DFT results

| compound | space group | case | functional | remark | energy relative to the Cm ordering with 61% unlike pairs [meV atom⁻¹] |
|---|---|---|---|---|---|
| CdO2Zn | #8 | Cm site ordering, fraction of unlike pairs = 44% | LAK | doubtful: it includes the strain energy of another functional's geometry | 26.16 |
| InGaAs2 | Cm | - | r2SCAN meta-GGA | - | 14.38 |